Relaxed structures from a DFT study of Zn on Hf's site near the interface of amorphous HfO2 on amorphous In3GaZn2O8

They can include metastable forms and reference structures, such as a clean host or a free molecule. Learned potentials proposed many of the starting structures, and made any amorphous part.

A periodic cell (Ga10Hf39In30O160Zn21, charge -2), relaxed in r2SCAN:
260
Lattice="11 0 0 0 11 0 0 0 26.6804" pbc="T T T"
In 1.688 9.268 0.225
O 4.341 5.704 0.323
O 5 0.076 0.56
O 3.425 8.258 0.704
Ga 0.832 4.092 0.769
In 9.616 1.829 0.925
O 10.519 5.411 0.934
Zn 5.024 1.935 1.1
O 0.399 7.797 1.128
O 6.99 5.324 1.452
Zn 6.903 7.413 1.459
O 7.426 9.648 1.464
O 8.85 7.348 1.593
In 9.593 9.41 1.765
O 0.567 2.613 1.931
In 4.839 9.498 1.909
O 0.675 10.232 1.883
In 1.872 0.962 1.969
O 1.929 5.054 2.018
In 3.639 6.51 2.078
Zn 7.182 0.443 2.166
In 8.877 5.271 2.334
O 3.542 2.178 2.441
Ga 0.714 6.464 2.409
O 9.206 0.429 2.479
O 6.406 2.3 2.51
Zn 5.915 4.146 2.478
O 9.127 3.208 2.766
O 5.35 7.617 2.775
O 3.105 10.415 2.921
Zn 3.006 3.816 3.317
O 2.103 7.346 3.295
O 4.577 5.032 3.483
O 5.774 10.716 3.5
O 10.493 5.93 3.678
In 1.51 9.256 3.677
Zn 4.229 0.845 3.821
O 10.242 9.096 3.875
Zn 7.731 2.421 3.959
In 10.974 3.38 3.986
O 7.869 5.625 4.241
O 0.667 1.274 4.269
In 9.919 0.129 4.504
In 5.738 6.587 4.667
In 9.213 7.385 4.654
O 1.831 3.938 4.815
O 7.258 8.101 4.875
O 7.985 0.696 4.953
In 6.611 9.959 5.286
O 3.479 1.341 5.478
O 9.77 3.654 5.643
O 7.026 3.097 5.677
O 3.808 6.915 5.68
O 1.815 9.315 5.74
Ga 8.063 4.651 5.852
In 1.517 1.148 6.226
In 2.587 5.269 6.23
O 4.715 9.714 6.303
O 6.289 5.518 6.371
O 10.624 0.04 6.517
O 9.875 7.933 6.543
Ga 3.319 8.481 6.506
Ga 4.238 0.414 6.896
Zn 5.478 3.595 6.874
In 7.6 1.425 6.964
Zn 0.292 9.173 6.97
O 7.414 10.349 7.192
O 5.539 1.577 7.42
O 8.793 5.311 7.446
O 3.805 4.24 7.51
O 0.988 5.53 7.479
In 10.553 3.974 7.668
O 2.709 0.291 7.886
O 0.833 2.253 7.917
Ga 9.115 7.053 7.93
O 9.054 2.321 8.081
Zn 6.338 6.06 8.188
O 2.805 8.094 8.238
In 10.293 0.574 8.569
O 7.51 7.556 8.742
O 6.314 4.074 8.803
O 0.474 9.757 8.849
Zn 1.45 6.723 8.981
In 7.001 9.673 9.09
O 10.381 7.015 9.274
Zn 5.393 1.297 9.438
Zn 2.101 1.931 9.36
In 2.623 9.782 9.517
In 4.294 4.45 9.57
O 4.951 10.369 9.584
O 7.267 1.186 9.703
O 9.032 10.025 9.723
In 7.997 3.346 9.756
O 10.02 4.229 9.794
O 5.261 6.418 9.845
O 3.96 2.431 9.886
O 2.629 5.636 10.229
Ga 10.489 8.792 10.251
O 10.405 1.201 10.522
O 2.281 0.443 10.728
O 1.295 8.004 10.691
Ga 9.778 5.901 10.771
In 6.993 7.066 11.035
O 1.627 2.948 11.178
O 7.984 5.253 11.167
In 3.748 7.16 11.15
O 6.642 9.102 11.162
In 8.507 0.552 11.266
O 9.145 7.657 11.33
O 3.518 9.138 11.547
In 10.579 3.027 11.616
Ga 5.13 10.11 11.584
O 8.461 2.685 11.763
Zn 0.749 0.388 11.87
In 3.536 1.902 11.939
O 4.052 4.067 12.081
In 2.017 4.765 12.11
O 10.788 9.69 12.062
O 5.407 0.885 12.225
O 10.861 5.235 12.153
O 5.396 6.758 12.565
In 1.333 8.341 12.772
Zn 8.013 4.199 12.911
O 2.599 6.582 13.136
In 9.124 8.794 13.109
O 8.082 10.709 13.082
O 10.76 1.498 13.157
Ga 4.971 5.09 13.278
O 2.555 0.97 13.553
O 5.179 9.823 13.618
O 6.374 4.083 13.824
O 10.698 7.494 13.842
O 1.187 3.889 13.939
O 7.706 7.687 14.05
Zn 5.848 8.037 14.062
Hf 6.318 0.401 14.271
O 9.203 4.567 14.377
Hf 10.964 5.578 14.357
Zn 3.367 10.352 14.359
O 2.234 8.751 14.641
Zn 9.687 0.709 14.684
Hf 1.127 1.986 14.723
O 4.295 5.293 14.998
O 5.18 1.934 15.099
Hf 3.145 7.005 15.344
O 0.416 10.938 15.356
O 8.013 0.382 15.475
Zn 8.267 6.737 15.579
O 10.372 2.398 15.68
O 4.889 7.963 15.735
Hf 5.796 3.88 15.815
O 1.477 5.924 15.782
O 5.668 10.682 16.075
O 2.406 2.362 16.238
O 9.989 5.948 16.21
O 7.497 2.817 16.348
O 3.003 10.745 16.258
Hf 9.231 3.882 16.42
O 6.962 5.425 16.373
Hf 1.27 9.778 16.717
Hf 4.308 1.175 16.846
O 7.669 7.87 17.085
O 4.528 3.451 17.341
O 2.455 7.797 17.274
O 10.782 8.264 17.325
Hf 5.831 9.016 17.317
Hf 7.843 0.938 17.417
O 0.172 4.134 17.56
Hf 0.604 6.383 17.614
O 9.656 10.716 17.713
Hf 2.064 3.305 17.939
O 5.973 1.396 18.146
O 8.682 4.678 18.211
Hf 7.108 6.036 18.34
Hf 9.036 8.859 18.346
O 7.31 10.073 18.292
O 9.222 2.086 18.368
O 4.336 9.811 18.442
O 5.331 7.377 18.463
O 1.399 10.627 18.537
O 3.387 1.824 18.695
O 2.203 5.227 18.684
O 0.858 2.138 19.064
Hf 3.493 8.093 19.147
O 6.032 4.751 19.279
Hf 10.522 0.52 19.379
Hf 5.264 2.943 19.423
Hf 10.127 3.674 19.428
O 10.715 5.888 19.502
O 8.354 7.208 19.515
O 1.501 7.749 19.788
O 10.214 9.355 19.937
Hf 2.742 0.503 20.111
O 6.899 2.448 20.525
Hf 1.582 5.808 20.619
O 3.697 6.631 20.606
Zn 6.421 0.34 20.688
O 8.791 4.504 20.74
O 4.661 1.114 20.78
O 9.967 1.984 20.802
O 3.13 9.572 20.782
O 0.837 0.109 21.035
O 0.61 4.012 21.003
O 8.195 10.781 20.964
O 4.317 3.736 21.107
Hf 9.332 6.376 21.131
Hf 0.736 9.046 21.282
O 2.405 1.921 21.628
O 0.143 6.953 21.915
Hf 7.551 3.532 22.014
O 5.971 9.645 22.013
Hf 0.48 2.179 22.073
O 8.084 7.623 22.119
Hf 4.437 5.543 22.151
O 6.451 5.226 22.371
O 2.325 5.656 22.512
Hf 7.982 9.607 22.505
Hf 4.173 2.221 22.642
Hf 4.12 9.236 22.666
O 10.191 9.388 22.765
O 2.041 8.568 22.865
O 8.886 5.359 23.079
O 3.997 0.165 23.195
O 6.213 2.346 23.236
O 4.833 7.34 23.296
O 8.857 2.663 23.362
O 4.099 4.116 23.601
O 0.627 0.687 23.716
O 0.439 3.274 23.814
Hf 7.307 6.604 23.809
Hf 1.397 6.885 23.796
O 8.534 10.926 24.192
O 7.297 8.577 24.374
O 3.229 1.996 24.636
Hf 9.707 4.242 24.586
Hf 10.444 10.247 24.584
Hf 7.506 1.724 24.712
O 10.977 5.923 24.918
O 3.862 9.241 24.86
O 6.1 0.202 24.951
O 5.822 5.817 25.034
O 2.828 6.296 25.056
O 0.567 8.522 25.224
Hf 4.1 0.203 25.281
Hf 1.142 1.913 25.274
O 8.472 6.184 25.501
O 8.071 3.489 25.601
Hf 3.84 4.274 25.564
Hf 4.513 7.361 25.559
Hf 7.269 9.848 26.037
O 10.788 0.584 26.154
O 10.612 3.143 26.217
O 9.292 9.155 26.206
O 5.315 3.139 26.328
O 2.155 3.522 26.325
Zn 6.754 4.686 26.331
Hf 10.059 7.13 26.331
O 2.342 0.333 26.497
O 7.907 0.937 26.665
O 5.972 8.325 26.652

A periodic cell (Ga10Hf39In30O160Zn21, charge +1, net moment 1 μB), relaxed in r2SCAN:
260
Lattice="11 0 0 0 11 0 0 0 26.6804" pbc="T T T"
In 1.675 9.274 0.243
O 4.308 5.717 0.334
O 5.065 0.013 0.503
Ga 0.825 4.088 0.748
O 3.424 8.264 0.704
In 9.615 1.817 0.94
O 10.491 5.396 0.886
Zn 5.075 1.881 1.085
O 0.371 7.801 1.115
O 6.981 5.296 1.441
Zn 6.888 7.385 1.444
O 7.411 9.676 1.484
O 8.833 7.344 1.575
In 9.593 9.392 1.779
O 0.56 2.609 1.905
In 4.84 9.497 1.937
O 0.676 10.23 1.891
In 1.865 0.964 1.999
O 1.913 5.051 1.997
In 3.634 6.502 2.11
Zn 7.207 0.407 2.335
In 8.871 5.264 2.328
O 3.562 2.164 2.411
Ga 0.709 6.467 2.393
O 9.221 0.412 2.478
O 6.412 2.269 2.522
Zn 5.916 4.116 2.488
O 9.132 3.2 2.754
O 5.356 7.607 2.766
O 3.111 10.412 2.919
Zn 3.012 3.797 3.297
O 2.091 7.346 3.285
O 4.579 5.019 3.481
O 5.759 10.689 3.547
O 10.49 5.919 3.656
In 1.521 9.255 3.697
Zn 4.233 0.856 3.819
O 10.251 9.086 3.881
Zn 7.753 2.446 3.969
In 10.979 3.389 3.975
O 7.874 5.614 4.236
O 0.681 1.272 4.252
In 9.936 0.122 4.509
In 5.752 6.576 4.665
In 9.227 7.373 4.667
O 1.842 3.923 4.799
O 7.992 0.684 4.935
O 7.27 8.088 4.879
In 6.624 9.934 5.326
O 3.483 1.341 5.476
O 9.776 3.644 5.638
O 7.039 3.095 5.679
O 3.82 6.904 5.676
O 1.843 9.304 5.757
Ga 8.074 4.653 5.856
In 1.527 1.168 6.22
In 2.599 5.254 6.212
O 4.735 9.702 6.345
O 6.303 5.51 6.371
O 10.652 0.04 6.515
Ga 3.342 8.461 6.523
O 9.894 7.928 6.554
Ga 4.246 0.412 6.884
In 7.624 1.426 6.948
Zn 5.488 3.589 6.863
Zn 0.311 9.17 6.969
O 7.459 10.351 7.208
O 5.559 1.565 7.408
O 3.812 4.221 7.501
O 8.81 5.305 7.453
O 1.008 5.515 7.477
In 10.565 3.968 7.66
O 2.732 0.31 7.904
O 0.842 2.249 7.928
Ga 9.148 7.042 7.941
O 9.066 2.314 8.092
Zn 6.365 6.062 8.177
O 2.842 8.081 8.268
In 10.309 0.57 8.558
O 6.331 4.079 8.808
O 7.541 7.547 8.765
O 0.5 9.755 8.86
Zn 1.473 6.706 8.968
In 7.03 9.665 9.095
Zn 2.148 1.922 9.336
O 10.418 7.005 9.288
Zn 5.408 1.287 9.402
In 4.313 4.457 9.544
In 2.649 9.79 9.511
O 4.979 10.355 9.619
O 7.274 1.184 9.717
O 9.058 10.016 9.739
In 8.004 3.338 9.759
O 10.032 4.23 9.803
O 5.277 6.429 9.834
O 3.994 2.436 9.887
Ga 10.518 8.78 10.242
O 2.652 5.628 10.252
O 10.421 1.186 10.523
O 2.324 0.442 10.743
O 1.343 8.003 10.709
Ga 9.802 5.888 10.788
In 7.01 7.056 11.012
In 3.756 7.193 11.098
O 1.663 2.932 11.212
O 8.006 5.245 11.212
O 6.699 9.109 11.204
In 8.509 0.535 11.256
O 9.173 7.64 11.328
In 10.605 3.025 11.571
O 3.553 9.146 11.616
Ga 5.169 10.108 11.587
Zn 0.747 0.363 11.8
O 8.494 2.665 11.775
In 3.589 1.9 11.918
O 4.075 4.051 12.124
In 2.05 4.761 12.125
O 10.808 9.677 12.088
O 10.882 5.212 12.188
O 5.461 0.881 12.263
O 5.391 6.766 12.555
In 1.331 8.315 12.785
Zn 8.05 4.164 12.926
In 9.128 8.762 13.087
O 8.172 10.736 13.128
O 10.823 1.502 13.154
O 2.582 6.577 13.216
Ga 5.007 5.1 13.273
O 2.67 0.961 13.584
O 5.235 9.833 13.664
O 6.424 4.135 13.873
O 10.695 7.455 13.866
O 1.244 3.878 13.98
Zn 5.846 8.022 14.042
O 7.709 7.707 14.083
Hf 6.344 0.429 14.264
O 9.284 4.4 14.426
Hf 10.988 5.538 14.383
Zn 3.426 10.292 14.356
Zn 9.683 0.645 14.545
Hf 1.249 1.942 14.633
O 2.188 8.775 14.69
O 4.326 5.315 15.012
O 5.2 1.967 15.124
Hf 3.133 6.987 15.333
O 0.433 0.041 15.409
O 8.037 0.476 15.473
O 10.326 2.453 15.585
Zn 8.296 6.813 15.607
O 4.867 7.991 15.729
Hf 5.785 3.92 15.828
O 1.479 5.922 15.832
O 5.747 10.715 16.136
O 2.419 2.35 16.225
O 9.957 5.97 16.221
O 3.083 10.695 16.285
O 7.443 2.844 16.429
O 7.045 5.423 16.403
Hf 9.153 3.939 16.524
Hf 1.316 9.75 16.664
Hf 4.306 1.195 16.827
O 7.632 7.933 17.11
O 2.459 7.838 17.299
Hf 5.815 8.991 17.292
Hf 7.81 0.967 17.396
O 4.5 3.523 17.386
O 10.771 8.305 17.358
O 0.157 4.159 17.539
Hf 0.588 6.411 17.642
O 9.566 10.739 17.686
Hf 2.084 3.364 17.892
O 5.932 1.384 18.179
O 9.304 2.171 18.179
O 8.669 4.742 18.295
Hf 7.1 6.083 18.364
O 5.3 7.33 18.44
Hf 9.029 8.893 18.376
O 7.251 10.092 18.467
O 1.415 10.634 18.479
O 4.482 9.821 18.63
O 3.36 1.829 18.659
O 2.177 5.272 18.694
O 0.899 2.197 19.026
Hf 10.627 0.567 19.224
Hf 3.459 8.078 19.192
O 6.097 4.709 19.344
Hf 5.172 2.917 19.422
Hf 10.15 3.687 19.443
O 10.696 5.884 19.519
O 8.345 7.233 19.537
O 1.437 7.785 19.8
O 10.066 9.529 19.985
Hf 2.749 0.526 20.116
Zn 5.992 10.7 20.095
O 6.957 2.71 20.387
Hf 1.535 5.813 20.645
O 3.65 6.638 20.615
O 4.686 1.138 20.713
O 9.955 1.894 20.695
O 8.832 4.476 20.778
O 3.095 9.581 20.772
O 0.841 0.118 20.972
O 0.596 3.984 21.007
O 4.275 3.742 21.099
Hf 9.297 6.368 21.171
O 7.551 0.063 21.266
Hf 0.668 9.08 21.294
O 2.396 1.898 21.641
O 5.933 9.443 21.744
O 0.09 6.973 21.921
Hf 0.449 2.121 22.061
Hf 7.56 3.627 22.108
Hf 4.382 5.534 22.189
O 8.079 7.622 22.163
O 6.401 5.274 22.369
O 2.276 5.682 22.527
Hf 4.191 2.2 22.637
Hf 7.915 9.585 22.611
Hf 4.046 9.197 22.663
O 10.091 9.437 22.726
O 1.986 8.604 22.841
O 4.091 0.124 23.137
O 8.786 5.31 23.096
O 6.228 2.407 23.183
O 8.902 2.633 23.318
O 4.816 7.35 23.282
O 4.062 4.093 23.603
O 0.607 0.662 23.69
O 0.456 3.241 23.785
Hf 7.223 6.631 23.837
Hf 1.359 6.907 23.835
O 8.526 10.927 24.203
O 7.169 8.667 24.31
O 3.217 1.926 24.579
Hf 9.751 4.195 24.563
Hf 10.42 10.246 24.611
Hf 7.51 1.725 24.685
O 3.808 9.227 24.837
O 6.093 0.24 24.902
O 10.914 5.924 24.877
O 5.748 5.797 25.033
O 2.794 6.317 25.055
O 0.537 8.52 25.213
Hf 4.097 0.178 25.266
Hf 1.159 1.882 25.265
O 8.048 3.531 25.506
O 8.384 6.303 25.491
Hf 3.847 4.289 25.582
Hf 4.475 7.376 25.614
O 10.802 0.553 26.146
Hf 7.23 9.918 26.093
O 10.599 3.108 26.188
O 9.239 9.163 26.19
O 5.297 3.125 26.323
O 2.144 3.516 26.283
Zn 6.744 4.678 26.323
Hf 10.008 7.133 26.334
O 2.358 0.331 26.496
O 7.917 0.97 26.62
O 5.993 8.309 26.626

A periodic cell (Ga10Hf39In30O160Zn21), relaxed in r2SCAN:
260
Lattice="11 0 0 0 11 0 0 0 26.6804" pbc="T T T"
In 1.703 9.254 0.244
O 4.325 5.704 0.316
O 5.053 0.024 0.526
O 3.447 8.247 0.711
Ga 0.84 4.075 0.758
In 9.615 1.818 0.945
O 10.513 5.386 0.916
Zn 5.063 1.891 1.102
O 0.401 7.775 1.118
O 6.986 5.292 1.447
Zn 6.894 7.379 1.443
O 7.412 9.647 1.501
O 8.844 7.331 1.571
In 9.608 9.383 1.788
O 0.572 2.602 1.919
In 4.846 9.494 1.944
O 0.69 10.209 1.89
In 1.869 0.951 2.002
O 1.934 5.038 2.005
In 3.647 6.487 2.097
Zn 7.211 0.409 2.306
In 8.878 5.258 2.336
O 3.561 2.157 2.426
Ga 0.725 6.449 2.407
O 9.227 0.402 2.481
O 6.423 2.272 2.521
Zn 5.931 4.117 2.51
O 9.136 3.194 2.757
O 5.363 7.6 2.761
O 3.116 10.403 2.928
Zn 3.019 3.79 3.317
O 2.11 7.333 3.29
O 4.585 5.017 3.486
O 5.769 10.694 3.54
O 10.495 5.92 3.667
In 1.526 9.24 3.699
Zn 4.235 0.845 3.832
O 10.254 9.08 3.882
Zn 7.757 2.438 3.977
In 10.984 3.379 3.983
O 7.874 5.616 4.235
O 0.686 1.265 4.253
In 9.937 0.117 4.516
In 5.75 6.584 4.67
In 9.227 7.371 4.673
O 1.843 3.928 4.81
O 7.997 0.688 4.944
O 7.271 8.095 4.87
In 6.626 9.943 5.325
O 3.489 1.349 5.481
O 9.775 3.65 5.635
O 7.035 3.099 5.68
O 3.823 6.916 5.679
O 1.836 9.301 5.754
Ga 8.07 4.655 5.857
In 1.53 1.175 6.225
In 2.598 5.268 6.223
O 4.731 9.715 6.331
O 6.303 5.517 6.37
O 10.651 0.049 6.516
Ga 3.341 8.475 6.525
O 9.886 7.949 6.551
Ga 4.246 0.421 6.899
Zn 5.484 3.596 6.877
In 7.616 1.433 6.964
Zn 0.311 9.179 6.978
O 7.449 10.358 7.207
O 5.553 1.578 7.417
O 8.813 5.324 7.44
O 3.811 4.24 7.509
O 0.999 5.544 7.47
In 10.566 3.986 7.662
O 2.718 0.311 7.893
O 0.845 2.269 7.918
Ga 9.133 7.064 7.938
O 9.068 2.334 8.082
Zn 6.352 6.072 8.18
O 2.832 8.1 8.262
In 10.307 0.587 8.561
O 7.526 7.565 8.749
O 6.326 4.089 8.802
O 0.489 9.77 8.856
Zn 1.461 6.732 8.973
In 7.017 9.685 9.1
O 10.402 7.031 9.281
Zn 5.405 1.312 9.428
Zn 2.127 1.948 9.351
In 2.632 9.806 9.516
In 4.306 4.468 9.563
O 4.96 10.381 9.598
O 7.277 1.203 9.702
O 9.047 10.037 9.731
In 8.008 3.364 9.753
O 10.037 4.251 9.793
O 5.271 6.436 9.834
O 3.98 2.449 9.888
O 2.644 5.658 10.234
Ga 10.506 8.806 10.254
O 10.423 1.214 10.514
O 2.307 0.463 10.736
O 1.323 8.024 10.703
Ga 9.796 5.918 10.775
In 7.007 7.077 11.011
In 3.758 7.203 11.111
O 1.652 2.971 11.188
O 8.001 5.268 11.168
O 6.65 9.11 11.174
In 8.521 0.571 11.253
O 9.161 7.67 11.336
In 10.601 3.046 11.582
O 3.529 9.163 11.593
Ga 5.143 10.131 11.578
Zn 0.758 0.4 11.842
O 8.487 2.7 11.765
In 3.558 1.924 11.935
O 4.066 4.087 12.086
In 2.036 4.797 12.108
O 10.803 9.708 12.072
O 5.432 0.899 12.236
O 10.876 5.256 12.168
O 5.399 6.785 12.552
In 1.353 8.372 12.78
Zn 8.053 4.219 12.905
O 10.809 1.526 13.144
In 9.133 8.81 13.103
O 8.09 10.726 13.066
O 2.596 6.611 13.183
Ga 4.998 5.114 13.258
O 2.61 1.004 13.578
O 5.201 9.851 13.653
O 6.412 4.133 13.823
O 10.717 7.527 13.867
O 1.228 3.942 13.956
Zn 5.864 8.055 14.027
O 7.723 7.734 14.091
Hf 6.352 0.422 14.236
O 9.216 4.609 14.399
Hf 10.983 5.61 14.36
Zn 3.39 10.374 14.351
Zn 9.747 0.732 14.65
Hf 1.167 2.04 14.688
O 2.235 8.783 14.684
O 4.321 5.315 14.99
O 5.22 1.966 15.086
Hf 3.158 7 15.326
O 8.066 0.434 15.43
O 0.472 10.966 15.353
Zn 8.289 6.744 15.58
O 10.414 2.428 15.661
O 4.899 7.994 15.72
Hf 5.823 3.924 15.795
O 1.496 5.95 15.816
O 5.773 10.737 16.133
O 2.451 2.386 16.22
O 10.004 5.974 16.241
O 3.095 10.728 16.298
O 7.508 2.845 16.371
Hf 9.27 3.89 16.422
O 6.961 5.476 16.393
Hf 1.331 9.76 16.644
Hf 4.328 1.234 16.807
O 7.663 7.946 17.087
Hf 7.862 0.959 17.347
O 4.578 3.485 17.342
O 2.499 7.834 17.302
Hf 5.853 8.982 17.26
O 10.804 8.292 17.375
O 0.191 4.146 17.571
Hf 0.613 6.401 17.632
O 9.615 10.713 17.638
Hf 2.107 3.349 17.913
O 5.978 1.385 18.188
O 8.675 4.677 18.22
O 9.29 2.099 18.27
Hf 9.053 8.873 18.347
Hf 7.112 6.044 18.359
O 5.312 7.393 18.439
O 7.303 10.121 18.435
O 1.402 10.629 18.486
O 4.505 9.856 18.615
O 3.398 1.85 18.652
O 2.206 5.258 18.709
O 0.934 2.173 19.077
Hf 10.611 0.565 19.214
Hf 3.489 8.106 19.179
O 6.016 4.823 19.335
Hf 10.116 3.67 19.423
Hf 5.28 2.995 19.45
O 10.701 5.874 19.512
O 8.375 7.222 19.525
Zn 5.887 10.977 19.729
O 1.44 7.778 19.791
O 10.019 9.556 20.012
Hf 2.697 0.585 20.104
O 6.894 2.488 20.507
Hf 1.54 5.804 20.634
O 3.661 6.679 20.628
O 4.584 1.136 20.734
O 9.928 1.881 20.723
O 8.786 4.465 20.745
O 3.06 9.604 20.778
O 0.813 0.12 20.992
O 0.554 3.995 21.025
O 4.282 3.748 21.101
Hf 9.319 6.326 21.139
Hf 0.681 9.077 21.248
O 6.753 10.498 21.448
O 2.36 1.922 21.676
O 0.102 6.967 21.913
O 5.98 9.305 21.931
Hf 7.522 3.506 22.023
Hf 0.416 2.134 22.068
Hf 4.41 5.534 22.163
O 8.105 7.567 22.168
O 6.42 5.221 22.378
O 2.292 5.68 22.515
Hf 4.184 2.186 22.618
Hf 3.935 9.188 22.699
Hf 8.014 9.476 22.712
O 10.113 9.407 22.758
O 1.94 8.614 22.861
O 8.851 5.293 23.089
O 4.097 0.103 23.152
O 6.196 2.377 23.265
O 8.875 2.589 23.326
O 4.794 7.377 23.283
O 4.057 4.098 23.588
O 0.623 0.65 23.711
O 0.438 3.233 23.807
Hf 7.295 6.527 23.836
Hf 1.35 6.875 23.824
O 8.557 10.903 24.219
O 7.325 8.567 24.364
O 3.235 1.923 24.595
Hf 9.725 4.183 24.574
Hf 10.467 10.24 24.637
Hf 7.502 1.706 24.7
O 6.118 0.154 24.914
O 10.941 5.898 24.9
O 3.756 9.223 24.864
O 5.773 5.787 25.02
O 2.8 6.306 25.047
O 0.554 8.501 25.226
Hf 4.114 0.174 25.279
Hf 1.165 1.885 25.272
O 8.437 6.179 25.514
O 8.057 3.479 25.554
Hf 3.855 4.267 25.561
Hf 4.484 7.357 25.596
Hf 7.269 9.885 26.113
O 10.809 0.555 26.164
O 10.612 3.106 26.209
O 9.28 9.148 26.225
O 5.306 3.107 26.319
O 2.157 3.511 26.288
Zn 6.745 4.654 26.334
Hf 10.036 7.107 26.35
O 2.363 0.321 26.503
O 6.004 8.299 26.605
O 7.916 0.932 26.65
